DFT results

SnGeGaSb3Te8 (#6), +2.4% uniaxial strain along [010] / PBE+D3(BJ) / longest Sn bond length in the first coordination shell: 3.056 Å / strain averaged over the two transverse directions: -0.866 %
PbSnS2 (#8), -3% biaxial strain in the (010) plane / PBEsol / longest Sn bond length in the first coordination shell: 2.887 Å / strain perpendicular to the (010) plane: 2.480 %
Sn7Si3 (Imm2), -1% biaxial strain in the (001) plane / PBEsol / longest Sn bond length in the first coordination shell: 3.223 Å / strain perpendicular to the (001) plane: 1.204 %
SnPtS4 (#12), +3% uniaxial strain along [001] / PBE+D3(BJ) / longest Sn bond length in the first coordination shell: 2.606 Å / strain averaged over the two transverse directions: -1.158 %
Sn2CSi5 (Cmm2), at 2 GPa / r2SCAN / longest Sn bond length in the first coordination shell: 2.529 Å / volumetric strain: -2.096 %
AuCuSn8 (#21), -1.6% uniaxial strain along [010] / PBE / longest Sn bond length in the first coordination shell: 3.118 Å / strain averaged over the two transverse directions: 0.547 %
Sn3GeSi8 (#8), +1% uniaxial strain along [010] / PBEsol / longest Sn bond length in the first coordination shell: 2.617 Å / strain averaged over the two transverse directions: -0.237 %
Si2CSn (#25), at 10 GPa / PBEsol / longest Sn bond length in the first coordination shell: 2.175 Å / volumetric strain: -7.811 %
CuSn4 (Ccce) / PBE / longest Sn bond length in the first coordination shell: 3.335 Å
SnAl2 (Immm), at 4 GPa / PBE / longest Sn bond length in the first coordination shell: 3.149 Å / volumetric strain: -6.119 %
SnSi4C5 (#44), -4.5% biaxial strain in the (001) plane / PBE / longest Sn bond length in the first coordination shell: 2.125 Å / strain perpendicular to the (001) plane: 3.062 %
SnO (#31), -3% biaxial strain in the (010) plane / r²SCAN+rVV10 / longest Sn bond length in the first coordination shell: 2.127 Å / strain perpendicular to the (010) plane: 0.978 %
CdSnO3 (#12), +1.2% uniaxial strain along [010] / r2SCAN / longest Sn bond length in the first coordination shell: 2.266 Å / strain averaged over the two transverse directions: -0.384 %
Au3CuNi2Sn2 (#38), -1.2% uniaxial strain along [100] / PBEsol / longest Sn bond length in the first coordination shell: 2.915 Å / strain averaged over the two transverse directions: 0.638 %
monoclinic Cu2SnS3, -2.4% uniaxial strain along [010] / PBEsol / longest Sn bond length in the first coordination shell: 2.514 Å / strain averaged over the two transverse directions: 0.797 %
Si3GeSn2 (Cm), -2.25% uniaxial strain along [001] / PBEsol / longest Sn bond length in the first coordination shell: 2.747 Å / strain averaged over the two transverse directions: 0.561 %
SnGeO4 (Pmn21) / PBEsol / longest Sn bond length in the first coordination shell: 2.079 Å
SnGe (#12), +2.25% biaxial strain in the (001) plane / PBEsol / longest Sn bond length in the first coordination shell: 3.659 Å / strain perpendicular to the (001) plane: -1.589 %
SnPtTe4 (#10), -1% biaxial strain in the (010) plane / rev-vdW-DF2 / longest Sn bond length in the first coordination shell: 3.010 Å / strain perpendicular to the (010) plane: 0.656 %
SnBi (#64), -0.75% uniaxial strain along [010] / PBE / longest Sn bond length in the first coordination shell: 3.699 Å / strain averaged over the two transverse directions: 0.269 %
SnSi2C3 (#8), +0.75% biaxial strain in the (001) plane / PBE / longest Sn bond length in the first coordination shell: 2.172 Å / strain perpendicular to the (001) plane: -0.223 %
Sn2AsBr (#38) / rVV10 / longest Sn bond length in the first coordination shell: 3.197 Å
Ag5NiSn2 (#25), +1.6% uniaxial strain along [001] / LDA / longest Sn bond length in the first coordination shell: 3.061 Å / strain averaged over the two transverse directions: -0.543 %
SnSi3O8 (Cmmm), -2.4% uniaxial strain along [001] / LDA / longest Sn bond length in the first coordination shell: 2.012 Å / strain averaged over the two transverse directions: 0.762 %